Computed values

- ruthenium monosilicide in Pm-3m, free-standing wire, 0.96 nm across and running along [110],, wire stoichiometry Ru12Si12, 24 atoms in the 1D unit cell: r2SCAN meta-GGA mean change in bond length on relaxing from the ideal cut -1.6 %, largest distance between nuclei across the wire 8.6 Å
- Cu3Al in Pmmn, free-standing 0.74 nm diameter [001] nanowire, with the a axis shorter than b, 16 atoms per repeat, as Al4Cu12: r2SCAN meta-GGA mean change in bond length on relaxing from the ideal cut -1.5 %, largest distance between nuclei across the wire 6.4 Å
- Os2Al3 in I4/mmm, free-standing 0.47 nm diameter [100] nanowire, 4 atoms per repeat, as Al2Os2: r2SCAN meta-GGA (remark: the relaxation wasn't fully converged; magnetic here, unlike the bulk, perhaps spuriously) mean change in bond length on relaxing from the ideal cut -3.1 %, largest distance between nuclei across the wire 3.0 Å
- Rh in Fm-3m, free-standing 1.67 nm diameter [110] nanowire, 43 atoms per repeat: r2SCAN meta-GGA (remark: magnetic here, unlike the bulk, perhaps spuriously) mean change in bond length on relaxing from the ideal cut -0.8 %, largest distance between nuclei across the wire 15.9 Å
- Ru2Si in Pnma, free-standing wire, 0.61 nm across and running along [010],, wire stoichiometry Ru6Si3, 9 atoms in the 1D unit cell: r2SCAN meta-GGA (remark: magnetic here, unlike the bulk, perhaps spuriously) mean change in bond length on relaxing from the ideal cut -3.4 %, largest distance between nuclei across the wire 5.0 Å